Computed values

With harmonic transition-state theory on optB88-vdW//rev-vdW-DF2, we obtain for the elementary step COH* + * → CO* + H* on CoSi2(111) with Si termination (remark: the same calculation in rev-vdW-DF2 missed its lab check on barriers) a log10 of the forward rate constant in s⁻¹ (200 °C) of 8.8, a log10 of the forward rate constant in s⁻¹ (300 °C) of 9.6, a log10 of the forward rate constant in s⁻¹ (400 °C) of 10.1 and a log10 of the backward rate constant in s⁻¹ (300 °C, per site at unit coverages) of -3.9.
With harmonic transition-state theory on r2SCAN+rVV10//rev-vdW-DF2, we obtain for Al(CH3)2* + TaCl5* -> Al(CH3)2Cl* + TaCl4* on Al-terminated Al3Ta (110) (remark: the same calculation in rev-vdW-DF2 missed its lab check on barriers) a log10 of the forward rate constant in s⁻¹ (200 °C, per site at unit coverages) of 10.2, a log10 of the forward rate constant in s⁻¹ (300 °C, per site at unit coverages) of 10.6 and a log10 of the forward rate constant in s⁻¹ (400 °C, per site at unit coverages) of 10.8.
With harmonic transition-state theory on r2SCAN+rVV10//rev-vdW-DF2, we obtain for the surface reaction Al(C2H5)3I* → Al(C2H5)3* + I* on the Al-terminated γ-TiAl(110) surface (remark: the same calculation in rev-vdW-DF2 missed its lab check on barriers; only an estimate, as no saddle converged; the slab's lower magnetic state isn't used; further bonds break past the saddle) a log10 of the forward rate constant in s⁻¹ (200 °C) of 8.4, a log10 of the forward rate constant in s⁻¹ (300 °C) of 9.2, a log10 of the forward rate constant in s⁻¹ (400 °C) of 9.7 and a log10 of the backward rate constant in s⁻¹ (300 °C, per site at unit coverages) of 7.4.
With harmonic transition-state theory on r2SCAN+rVV10//rev-vdW-DF2, we obtain for the reaction CH2NCHC(CH2)O* → CH2C(O)CHNCH* + H* on Cu(111) (remark: the same calculation in rev-vdW-DF2 missed its lab check on barriers) a log10 of the forward rate constant in s⁻¹ (200 °C) of 0.5, a log10 of the forward rate constant in s⁻¹ (300 °C) of 2.8, a log10 of the forward rate constant in s⁻¹ (400 °C) of 4.4 and a log10 of the backward rate constant in s⁻¹ (300 °C, per site at unit coverages) of 7.6.
Calculations on the reaction MoCp2* → Mo(cyclo[CCHCHCHCH])(Cp)* + H* on Mo(321) with harmonic transition-state theory on RPBE//rev-vdW-DF2 yield a log10 of the forward rate constant in s⁻¹ (200 °C) of 9.3, a log10 of the forward rate constant in s⁻¹ (300 °C) of 10.1, a log10 of the forward rate constant in s⁻¹ (400 °C) of 10.6 and a log10 of the backward rate constant in s⁻¹ (300 °C, per site at unit coverages) of 0.4.
Calculations on the surface reaction CH2NH2(a) → CHNH2(a) + H(a) on the Si termination of HfSi(210) (unit cell axes b < c < a) with harmonic transition-state theory on optB88-vdW//rev-vdW-DF2 (remark: the same calculation in rev-vdW-DF2 missed its lab check on barriers) yield a log10 of the forward rate constant in s⁻¹ (200 °C) of 5.4, a log10 of the forward rate constant in s⁻¹ (300 °C) of 6.7, a log10 of the forward rate constant in s⁻¹ (400 °C) of 7.6 and a log10 of the backward rate constant in s⁻¹ (300 °C, per site at unit coverages) of 4.5.
With harmonic transition-state theory on optB88-vdW//rev-vdW-DF2, we obtain for the CH2C_ad → CH2_ad + C_ad step on the Si-terminated PtSi(011) slab (bulk cell with b < a < c) (remark: the same calculation in rev-vdW-DF2 missed its lab check on barriers; the surface itself rearranges) a log10 of the forward rate constant in s⁻¹ (200 °C) of -12.9, a log10 of the forward rate constant in s⁻¹ (300 °C) of -8.4 and a log10 of the forward rate constant in s⁻¹ (400 °C) of -5.2.
Calculations on the reaction AlBr* + H* → Al* + HBr* on Al-terminated Al3Ti(110) with harmonic transition-state theory on rev-vdW-DF2 (remark: this method missed its lab check on barriers; only an estimate, as no saddle converged) yield a log10 of the forward rate constant in s⁻¹ (200 °C, per site at unit coverages) of -5.5, a log10 of the forward rate constant in s⁻¹ (300 °C, per site at unit coverages) of -2.2, a log10 of the forward rate constant in s⁻¹ (400 °C, per site at unit coverages) of 0.2 and a log10 of the backward rate constant in s⁻¹ (300 °C, per site at unit coverages) of 10.8.
With harmonic transition-state theory on optB88-vdW//rev-vdW-DF2, we obtain for AlHI(ads) → AlI(ads) + H(ads) on Al-terminated θ-phase CuAl2(001) (remark: the same calculation in rev-vdW-DF2 missed its lab check on barriers) a log10 of the forward rate constant in s⁻¹ (200 °C) of 8.1, a log10 of the forward rate constant in s⁻¹ (300 °C) of 8.9, a log10 of the forward rate constant in s⁻¹ (400 °C) of 9.5 and a log10 of the backward rate constant in s⁻¹ (300 °C, per site at unit coverages) of 9.9.
With harmonic transition-state theory on rev-vdW-DF2, we obtain for the reaction C2H2* → 2 CH* on Si-terminated IrSi(011) (axes b < a < c) (remark: this method missed its lab check on barriers; a much lower path may exist) a log10 of the forward rate constant in s⁻¹ (200 °C) of -9.7, a log10 of the forward rate constant in s⁻¹ (300 °C) of -5.7, a log10 of the forward rate constant in s⁻¹ (400 °C) of -2.9, a log10 of the backward rate constant in s⁻¹ (300 °C, per site at unit coverages) of 5.9 and a log10 of the reaction probability per collision from the gas (300 °C) of -4.0.
With harmonic transition-state theory on r2SCAN+rVV10//rev-vdW-DF2, we obtain for cleavage of SiCl2CH3* into CH3* and SiCl2* on MnP-type RhSi(011) terminated by Si (axis convention b < a < c) (remark: the same calculation in rev-vdW-DF2 missed its lab check on barriers) a log10 of the forward rate constant in s⁻¹ (200 °C) of 3.3, a log10 of the forward rate constant in s⁻¹ (300 °C) of 4.9, a log10 of the forward rate constant in s⁻¹ (400 °C) of 6.1 and a log10 of the backward rate constant in s⁻¹ (300 °C, per site at unit coverages) of -0.2.
Calculations on the reaction Rh(EtCp)(cod)* → Rh(cyclo[C(CHCH3)CHCHCHCH])(cod)* + H* on Rh(111) (cod: 1,5-cyclooctadiene) with harmonic transition-state theory on RPBE//rev-vdW-DF2 (remark: the reactant is unbound in this method, so this means little) yield a log10 of the forward rate constant in s⁻¹ (200 °C) of 6.6, a log10 of the forward rate constant in s⁻¹ (300 °C) of 7.6 and a log10 of the forward rate constant in s⁻¹ (400 °C) of 8.4.